Calculated properties

According to a model fitted to full electron-phonon transport (PBEsol, on bands fitted to HSE06's, with spin-orbit coupling), cubic Mg3ZnSe4 [P-43m, no. 215] (carriers: holes) has an optimal orientation-averaged p-type S²σ from a model fitted to full e-ph matrix elements of 5.7 μW/(cm K²). According to a model fitted to full electron-phonon transport (PBEsol, on bands fitted to HSE06's, with spin-orbit coupling), tetragonal CdZnSi2As4 [I-4, no. 82] (carriers: holes) has an optimal orientation-averaged p-type S²σ from a model fitted to full e-ph matrix elements of 19 μW/(cm K²).